First-principles data

formula & space group & method & remark & formation energy per atom [eV per atom] \\
\hline
In$_2$Al$_2$N$_3$As & Pm & LDA & doubtful: it includes the strain energy of another functional's geometry & -0.54 \\
HfSn$_2$ & I4/mmm & PBEsol & - & -0.25 \\
InGa$_4$N$_4$Sb & Cm & HSE06 & doubtful: it includes the strain energy of another functional's geometry & -0.08 \\
Rb2AgZrOF5 & I4mm & HSE06 & - & -2.91 \\
Zr2CuAs4 & P-4m2 & OFR2 & - & -0.77 \\
ZrSc$_3$Mo$_6$Cr$_2$ & R3m & MACE-MPA-0 (machine-learned potential) & - & 0.00 \\
Pb$_3$Zn$_2$S$_4$Te & R3m & PBEsol & - & -0.40 \\
Sr4S3O & C2/m & r²SCAN+rVV10 & - & -2.45 \\